1. an α-In2Se3-type monolayer of AlGaSe3 (Se-Al-Se-Ga-Se from the bottom), the polar form is the one with its fourfold metal below, uniform polarization reversal at fixed lattice, starting with the fourfold metal below and sixfold above, s is the path length over all atoms: r²SCAN+rVV10 (remark: not checked against measurements) E − E_start at s = 0.35 Å 2.2 meV per 5-atom cell, E − E_start at s = 0.68 Å 6.3 meV per 5-atom cell, E − E_start at s = 1.02 Å 8.2 meV per 5-atom cell, E − E_start at s = 1.35 Å 3.1 meV per 5-atom cell, E − E_start at s = 1.69 Å -7.0 meV per 5-atom cell, E − E_start at s = 2.11 Å -16.4 meV per 5-atom cell